Computed values

formula	system	theory	remark	O 1s chemical shift in binding energy, referenced to the average of all O sites in the defect-free film [eV]
amorphous InGaZnO4 of low density (5.53 g/cm³)	O atom (neighbours Zn at 1.95 Å (which has 4 O), Zn at 2.11 Å (4 O), In at 2.11 Å (6 O), In at 2.13 Å (5 O); 2.34 Å from the defect) at interstitial H (charge -1; as H on metal; nearest metals Zn at 1.6 Å, Zn at 1.7 Å, Zn at 2.9 Å, Zn at 3.1 Å and In at 3.3 Å)	r2SCAN ΔSCF	not checked against measurements; a learned potential made the glass; usually not the lowest form at this charge; without the cell's charged background, about 0.2 eV higher per unit of positive charge	-0.29